La4ON2 (R-3m) by r2SCAN+rVV10 -> bandwidth of hyperbolic dispersion 0.00 eV, average imaginary part of the interband relative permittivity (800–2500 nm) 27
Cu2NiSn (P4/mmm) by r²SCAN -> bandwidth of hyperbolic dispersion 0.00 eV, average imaginary part of the interband relative permittivity (800–2500 nm) 13
La4Pd2Au5 (P2/m) by r²SCAN -> bandwidth of hyperbolic dispersion 0.00 eV, average imaginary part of the interband relative permittivity (800–2500 nm) 34
Ca3InNi3 (Cmcm) by r²SCAN -> bandwidth of hyperbolic dispersion 0.00 eV, average imaginary part of the interband relative permittivity (800–2500 nm) 32
AgIn3Mg3Rh2 (P-62m) by r²SCAN -> bandwidth of hyperbolic dispersion 0.00 eV, average imaginary part of the interband relative permittivity (800–2500 nm) 34
BaCoGa (P4/nmm) by r2SCAN+rVV10 -> bandwidth of hyperbolic dispersion 0.00 eV, average imaginary part of the interband relative permittivity (800–2500 nm) 21
AgCCa2Rh (P4/mmm) by r²SCAN -> bandwidth of hyperbolic dispersion 0.00 eV, average imaginary part of the interband relative permittivity (800–2500 nm) 18
BaRh2Sb2 (P4/nmm) by r²SCAN -> bandwidth of hyperbolic dispersion 0.00 eV, average imaginary part of the interband relative permittivity (800–2500 nm) 30
BiO6PdPt (P-31c) by r²SCAN -> bandwidth of hyperbolic dispersion 0.01 eV, average imaginary part of the interband relative permittivity (800–2500 nm) 6.8
Sc5Pd4Cu (P4/mmm) by r²SCAN -> bandwidth of hyperbolic dispersion 0.00 eV, average imaginary part of the interband relative permittivity (800–2500 nm) 15
Ag2Al9Ca3 (Immm) by r²SCAN -> bandwidth of hyperbolic dispersion 0.00 eV, average imaginary part of the interband relative permittivity (800–2500 nm) 40
BCo4Tm (P6/mmm) by r²SCAN -> bandwidth of hyperbolic dispersion 0.00 eV, average imaginary part of the interband relative permittivity (800–2500 nm) 48
OTi2 (Cmcm) by r²SCAN -> bandwidth of hyperbolic dispersion 0.00 eV, average imaginary part of the interband relative permittivity (800–2500 nm) 33
Al4Ir3La2Zn (P-4m2) by r²SCAN -> bandwidth of hyperbolic dispersion 0.00 eV, average imaginary part of the interband relative permittivity (800–2500 nm) 34
AlAu2Sr2 (C2/m) by r²SCAN -> bandwidth of hyperbolic dispersion 0.00 eV, average imaginary part of the interband relative permittivity (800–2500 nm) 36
La3MgZn2 (P4/mmm) by r²SCAN -> bandwidth of hyperbolic dispersion 0.00 eV, average imaginary part of the interband relative permittivity (800–2500 nm) 36